Calculations on a substitutional Mo impurity at the Al site in Al2 Bi1 Sb1 [I-42d] with the study of a defect in HSE06 (with r2SCAN's lattice and size correction) yield a defect's donor level by HSE06, below the conduction-band bottom of 0.76 eV and a defect's deepest level by HSE06, from the nearer band edge of 0.41 eV.